How well do first-principles methods describe Yb2Pd3Ge5 (Ibam)?

Density: lab: 9.23 g/cm³ (U2Co3Si5 type, 298 K, X-ray density, powder XRD Rietveld) | calculated: r2SCAN meta-GGA 9.22 g/cm³